When CdHgS<sub>2</sub> (space group P2<sub>1</sub>) is calculated with Stillinger-Weber (force field), the energy per atom referenced to the Pna21 atomic arrangement is 0.013 meV per atom.

When niobium(II) sulfide (space group P-6m2) (under biaxial strain of +2% in the (10-10) plane) is calculated with HSEsol, the density of states N(E) averaged over approximately E<sub>F</sub> ± 0.2 eV is 0.509 states/eV per atom, the ⟨v<sub>F</sub>⟩ is 6.952 10⁵ m/s, the strain energy per atom is 14.84 meV per atom and the ⟨σ<sub>∥</sub>⟩ (tension positive) is 7.854 GPa.

We ran G0W0+BSE on HgSnF6 (space group R-3) and found that its lowest direct exciton binding energy is 1.182 eV and its refractive index at λ = 589 nm from the Bethe–Salpeter equation is 1.558.

We ran r2SCAN meta-GGA on BaSrCuP2 (space group Cmc21) (-1% biaxial strain in the (001) plane) and found that its maximum distance from Sr to its first-shell neighbors is 3.385 Å and its strain component in the direction normal to (001) is 1.100 %.

When C22H10Cl4N2 (space group P-1) (at 1 GPa) is calculated with PBEsol+D3(BJ) (remark: doubtful), the hole eff. mass (directional harmonic avg.) is 2.074 m0.

When SrCrF4 (space group I4/mcm) (spins alternating (101) planes) is calculated with TASK, the calculated minimum direct energy gap is 2.773 eV.

When MgNbRuAl (space group F-43m) is calculated with PET-OMat-S (machine-learned potential), the polycrystalline longitudinal elastic wave velocity v<sub>l</sub> is 6.083 km/s, the aggregate shear-wave velocity V<sub>S</sub> is 3.211 km/s and the θ<sub>D</sub> from the mean sound velocity is 425.7 K.

When Ti<sub>7</sub>Ru (space group I4/mmm) is calculated with r2SCAN meta-GGA, the average volume per atom is 16.4 Å³ per atom.

When Pd<sub>3</sub>Cu<sub>3</sub>Au<sub>2</sub> (space group Cmmm) is calculated with EAM (force field), the average volume per atom is 14.3 Å³ per atom.

We ran HSE06 hybrid DFT on Li2ZnBr2I2 (space group P1) and found that its calculated energy band gap is 4.55 eV.

We ran r2SCAN meta-GGA on MgSc<sub>2</sub>Fe (space group P4/mmm) (under biaxial strain of -2% in the (001) plane) and found that its lowest optical-branch frequency at the BZ center (negative for an imaginary mode) is 141.2 cm^-1.

When CdMg<sub>3</sub>S<sub>2</sub>Te<sub>2</sub> (space group R3m) is calculated with MS2 (remark: doubtful: it includes the strain energy of another functional's geometry), the formation energy from the elements is -1.04 eV/atom.

When BaSnBi<sub>2</sub> (space group Cmcm) is calculated with r2SCAN meta-GGA, the average volume per atom is 35.3 Å³ per atom.

We ran DFT (PBEsol) on CoCu<sub>4</sub>Ag<sub>4</sub> (space group I4/mmm) (remark: not the ground state) and found that its density of states N(E) averaged over approximately E<sub>F</sub> ± 0.2 eV is 0.735 states/eV per atom, its spin polarization ratio near the Fermi energy is -62.11 %, its G<sub>Hill</sub> is 39.46 GPa, its E<sub>VRH</sub> is 108.2 GPa, its C11 is 198.3 GPa and its C12 is 95.00 GPa.

We ran DFT-LDA on Mg2Fe3Al (space group R-3m) and found that its M<sub>orb</sub> for the most magnetic atomic species is 0.045 μ_B, its ν (Hill average) is 0.260, its polycrystalline longitudinal elastic wave velocity v<sub>l</sub> is 6.250 km/s, its aggregate shear-wave velocity V<sub>S</sub> is 3.560 km/s and its θ<sub>D</sub> from the mean sound velocity is 497.2 K.

We ran RS-DDH on ZrVSi<sub>2</sub>O<sub>7</sub> (space group C2) (FM state) and found that its calculated energy band gap is 3.32 eV.

We ran PET-OMat-S (machine-learned potential) on LaNiSn (space group P63/mmc) and found that its G<sub>Hill</sub> is 10.47 GPa, its E<sub>VRH</sub> is 29.78 GPa, its C11 is 95.65 GPa, its C12 is 88.74 GPa, its C13 is 58.21 GPa and its C33 is 55.21 GPa.

We ran r2SCAN meta-GGA on KP<sub>6</sub> (space group Pm-3m) and found that its ρ is 1.658 g/cc, its nearest-neighbor distance averaged over all atoms is 2.314 Å, its unit-cell edge length a is 6.084 Å and its mean bond length between the P site and its 5 nearest neighbours is 2.723 Å.

We ran BLYP on VMn (space group Imma) and found that its density of states N(E) averaged over approximately E<sub>F</sub> ± 0.2 eV is 0.745 states/eV per atom and its ⟨v<sub>F</sub>⟩ is 4.207 10⁵ m/s.

We ran B1WC on SnHg<sub>3</sub>Se<sub>2</sub>Te<sub>2</sub> (space group Cmm2) and found that its calculated minimum direct energy gap is 1.038 eV.

When Sr2NaO2I (space group R-3m) is calculated with GW (G0W0 from r2SCAN), the calculated minimum direct energy gap is 3.410 eV.

We ran HSE06 hybrid DFT on Cd<sub>3</sub>Zn<sub>5</sub>S<sub>6</sub>Te<sub>2</sub> (space group P3m1) (under biaxial strain of -0.8% in the (0001) plane) and found that its strain component in the direction normal to (0001) is 0.543 %.

We ran PET-OMAD-S (machine-learned potential) on CaPb<sub>2</sub>S<sub>3</sub> (space group I4/mmm) and found that its compression modulus is 54 GPa.

When GdSn<sub>3</sub> (space group P4/mmm) (under uniaxial strain of -1.5% in the [110] direction) is calculated with PBEsol+U+SOC, the density of states N(E) averaged over approximately E<sub>F</sub> ± 0.4 eV is 0.479 states/eV per atom, the maximum site-projected spin moment is 6.904 μ_B and the maximum on-site orbital magnetic moment (absolute value) is 0.005 μ_B.